DFT results

H-covered In0.5Ga0.5P(001)-2×2, band of the bend of PH bonded to Ga, In and P (the lower in wavenumber of 2 such; one mode per cell) at the reacting site before the step PH3(g) + H* → PH2* + H2(g) (at a surface P atom; with one H on each dimer), lateral cell size 1.3 nm² by rev-vdW-DF2 (remark: not checked against measurements) → infrared intensity (per cell, field normal to the surface) 0.0 km/mol
(0001) face of alpha-quartz SiO2 bearing 9.7 geminal silanols per square nanometer, etch step (*O)2SiF2 + HCl(g) + H2O(g) → (*O)SiClF2 + *OH + H2O(g) (HCl breaking the Si-O back bond, with H2O as the proton's relay), periodic slab with a lateral area of 1.44 nm² by HSE06-D3(BJ)//r2SCAN+rVV10 with a ωB97M-V cluster correction (remark: not checked against measurements; a better way to the gas may need less) → desorption energy of the gaseous product 0.57 eV
amorphous In-Ga mixed oxide with a molar In-to-Ga ratio of 1:1, In atom (bonded to 5 O at 2.07 to 2.20 Å), undefected host, quenched structure no. 2 by LAK on r2SCAN geometries (remark: such values missed their lab check, which had only other elements; a learned potential made the glass) → quadrupole coupling C_Q of ¹¹⁵In 161 MHz
initially bare Al(111), after adsorbing 4.8 F per nm², reaction 1/2 F2(g) → F(surface), 0.83 nm² cell by r2SCAN+rVV10 (remark: this method missed its lab check; a rebuilt layer, which a real surface needn't reach) → mean reaction energy (from zero up to this coverage) -4.54 eV, mean reaction energy (from 3.6 per nm² up to this coverage) -4.99 eV
bixbyite In2O3 (space group Ia-3), Ni on In's site, S6-symmetric In site, charge +1, no free-carrier scattering, 1e20 defects/cm³ by HSE06 (partly with r2SCAN force constants) + T-matrix and Boltzmann transport (remark: the same calculation in r2SCAN missed its lab check on dopants that give free carriers; the change in the bonds probably reaches beyond the atoms calculated) → lattice thermal conductivity at 300 K (with only the defect's mass change) 12.5 W/(m K)
a-Si3N4 with an areal density of 4.3 per nm² for NH2 and 4.3 per nm² for NH, reaction N-H* + Hf(NMe2)4 → N-Hf(NMe2)3* + HNMe2 (Hf(NMe2)4 = tetrakis(dimethylamido)hafnium) at a full inhibitor layer of hexafluoroacetylacetone (enol) (bound by Hhfac + NH2* → C5HO2F6* + NH3; 1.7 per nm²), less one molecule per cell,, 1.16 nm² slab cell, gas phase at 10 Pa by transition-state theory on optB88-vdW//r2SCAN+rVV10 (remark: not checked against measurements; its edge-sharing tetrahedra may be unusually reactive; one patch of a glass that a learned potential made; the slab has a lower form; with estimated vibrations) → log10 of the net rate per site in s⁻¹, ignoring competing reactions (150 °C) 3.7, log10 of the net rate per site in s⁻¹, ignoring competing reactions (250 °C) 2.4, log10 of the net rate per site in s⁻¹, ignoring competing reactions (350 °C) 1.3
breaking of the Si-N bond by HF2⁻(aq) in SiN_x modeled as the cluster Si(OH)3-NHSiF3, 3 additional explicit H₂O, etchant at 1 mol L⁻¹, associative reaction path by LC-ωPBE-D3(BJ)/SMD//B3LYP-D4 (remark: this method missed its lab check) → Gibbs energy of the reactant complex relative to the separated reactants (25 °C) 9.3 kJ/mol, Gibbs energy of the first transition state relative to the separated reactants (Si-F forms and H transfer, 25 °C) 78.2 kJ/mol, Gibbs energy of the first intermediate relative to the separated reactants (adduct, 25 °C) 17.9 kJ/mol, Gibbs energy of the second transition state relative to the separated reactants (2 H transfers, 25 °C) 30.6 kJ/mol, Gibbs energy of the second intermediate relative to the separated reactants (adduct, 25 °C) 19.4 kJ/mol, Gibbs energy of the third transition state relative to the separated reactants (2 H transfers, 25 °C) 48.7 kJ/mol
bare Mo(110) surface, Mo(CO)6 adsorbed on a full inhibitor layer of butanal (bound by butanal → C4H7O* + ½ H2; 5.9 per nm²), lateral cell area: 1.54 nm² by r2SCAN+rVV10 → shortest distance from the molecule's O to an inhibitor's H 2.68 Å, height of the precursor's Mo above the undisturbed layer's top heavy atom 2.4 Å, net Bader charge of the adsorbed molecule -0.02 e